SrF2(110) deposited on Sr2Nb2O7(010)
functional: r²SCAN+rVV10 with HSE06 band edges
ΔE_v (SrF2 relative to Sr2Nb2O7): -2.55 eV
ΔE_c (SrF2 relative to Sr2Nb2O7): 2.47 eV

VP(10-10)/AlN(10-10) interface
functional: r²SCAN+rVV10
remark: this method failed a lab check: work of separation
W_sep: 1.27 J/m^2

P63/mmc Ti3Al(20-21) on F-43m CuI(110)
functional: r²SCAN+rVV10
remark: this method failed a lab check: work of separation
W_sep: 1.68 J/m^2

film of bcc W(110) on CuAlTe2(001), lattice match 2
functional: r²SCAN+rVV10 with HSE06 band edges
remark: this method failed a lab check: a barrier's change between two metals on one substrate
electron barrier height: 1.76 eV
hole barrier height: 0.349 eV